r2SCAN+rVV10 run on freestanding (101)-oriented tetragonal ZrO2 (P42/nmc) thin film with a thickness of 6 cation layers, indexed on a 3.6 × 3.6 × 5.2 Å cell, bare, doped with 1 Ca for Zr and 1 O vacancy per 45 Å² cell, dopants in the outermost cation layer (remark: not checked against measurements) finished: doping energy per Ca atom, rock-salt CaO source and m-ZrO2 sink = -1.303 eV per Ca, change in vacuum-level discontinuity on dopant incorporation (surface near the dopants minus remote surface) = -0.53 eV
LDA on r2SCAN+rVV10 geometries run on a free-standing (10-10) film of 6 cation layers cut from wurtzite (P63mc) ZnO, 2×1 cell, bare, doped with 1 Ca for Zn per 34 Å² cell, dopants in the outermost cation layer (remark: not checked against measurements) finished: solution energy (taking up rock-salt CaO and giving off wurtzite ZnO) = 0.110 eV per Ca, change in vacuum-level discontinuity on dopant incorporation (surface near the dopants minus remote surface) = -1.96 eV